Within DFT-LDA, Y2Ni3MnGe4 (space group P-4m2) is found to have a magnetic moment of 0.2 μ_B/atom.
Within WC, InB5AsSb5 (space group P3m1) is found to have an electronic density of states near the Fermi level (within about 0.4 eV) of 0.102 states/eV per atom.
Within r²SCAN, SrAg3 (space group R-3m) is found to have an electronic density of states near the Fermi level (within about 0.2 eV) of 0.346 states/eV per atom and an average electron speed at the Fermi level of 8.523 10⁵ m/s.
Within MN15-L, CoAu3 (space group Pm-3m) (remark: not the ground state; doubtful: the run may have ended in a false, metastable or unconverged electronic or spin state) is found to have a magnetic moment of 0.5 μ_B/atom.
Sn2PSe2 (space group R-3m) (-1.6% [11-20] uniaxial strain) was studied in r²SCAN+D3(BJ), where its calculated energy gap equals 0.0 eV.
PbGeAs2 (space group I-42d) was studied in GGA-PBEsol, where its enthalpy of formation equals 0.1 eV/atom.
Within MEAM (force field), TiPd2 (space group I4/mmm) (uniaxial strain ∥ [100]: +3%, transverse dimensions constant) is found to have an energy difference ΔE with respect to the unstrained lattice of 7.678 meV atom⁻¹ and a uniaxial stress σ (positive in tension) of 5.299 GPa.
Within GGA-PBEsol, Pt4NiCd (space group P4/mmm) (remark: doubtful) is found to have a spin polarization ratio near the Fermi energy of -21.23 %.
Within MS2, Pd3Mg7 (space group Im-3m) (remark: doubtful) is found to have an electronic density of states near the Fermi level (within about 0.4 eV) of 0.371 states/eV per atom.
Within SCAN, BaSrZn2Sn2 (space group P-3m1) (remark: doubtful: it includes the strain energy of another functional's geometry) is found to have an enthalpy of formation of -0.6 eV/atom.
Within r²SCAN, Ba2IrO6 (space group Fm-3m) (+1.5% biaxial strain in the (110) plane) (remark: doubtful) is found to have a shortest O nearest-neighbour distance of 1.864 Å.
Within DFT-LDA, V2Re2STe7 (space group P3m1) is found to have an electronic density of states near the Fermi level (within about 0.4 eV) of 0.782 states/eV per atom, a spin polarization ratio near the Fermi energy of -5.64 % and a largest atomic spin magnetic moment of 0.608 μB.